Calculated properties

Calculations on amorphous Zr-doped Al2O3 (12 cation % Zr) with r2SCAN+rVV10 (remark: a learned potential made the glass) yield a volumetric mass density of 3.556 g/cm^3, a Young's modulus of 161.791 GPa, a mean cationic coordination number ⟨CN⟩ of 4.879, a bond length averaged over all bonds of 1.865 Å and a ΔE_form of -3.291 eV/atom.